First-principles data

Q: What does r2SCAN+rVV10 give for monoclinic Ga2ORuS2 (Pc)?
A: The theoretical density is 4.96 g/cm³, the energy relative to the most stable decomposition products is 140 meV atom⁻¹, the E_coh is 4.58 eV per atom and the Fermi-level density of states is 0.14 per eV per atom.

Task: estimate the r2SCAN+U result for monoclinic BMnNi2O5 (P21/m).
Answer: heat of formation -1.8 eV per atom